Simulation summary

Ag_Se point defect in suspended monolayer 2H-WSe2 by dielectric-dependent range-separated hybrid r2SCAN => favored charge state with the Fermi energy at the gap centre 0.00 e, upper end of the range of stable charges 1 e, minimum stable defect charge q_min -1 e
W on Mo's site in free-standing monolayer 2H-MoS2 by HSE06 => favored charge state with the Fermi energy at the gap centre 0.00 e, only stable defect charge 0.00 e
Ru adatom on free-standing monolayer 2H-MoTe2 by dielectric-dependent range-separated hybrid r2SCAN => favored charge state with the Fermi energy at the gap centre 0.00 e, upper end of the range of stable charges 1 e, minimum stable defect charge q_min -1 e
Ni interstitial inside the layer of free-standing monolayer 2H-MoSe2 by r2SCAN+rVV10 => favored charge state with the Fermi energy at the gap centre 0.00 e
CN on S's site in free-standing monolayer 2H-WS2 by dielectric-dependent range-separated hybrid r2SCAN => favored charge state with the Fermi energy at the gap centre 0.00 e, upper end of the range of stable charges 1 e, minimum stable defect charge q_min -1 e
In adatom on a freestanding h-BN monolayer by rev-vdW-DF2 (remark: a further charge may be stable) => favored charge state with the Fermi energy at the gap centre 0.00 e
Mo_Pt in free-standing monolayer 1T-PtSe2 by dielectric-dependent range-separated hybrid r2SCAN => favored charge state with the Fermi energy at the gap centre 0.00 e, upper end of the range of stable charges 1 e, minimum stable defect charge q_min -1 e